monoclinic MgGeN2 (Cm), Mg-site Co, site 2a: 0 0 0 by r2SCAN with HSE06 band edges (remark: further charges may be stable) -> emission FWHM at 300 K for electron capture in charge state +1 0.45 eV
orthorhombic TaI2Cl2 (Immm), I monovacancy, 4j site at (0.5, 0, 0.19) by r2SCAN+rVV10 with HSE06 band edges (remark: further charges may be stable) -> emission linewidth at 300 K for hole capture by the 0 charge state 0.23 eV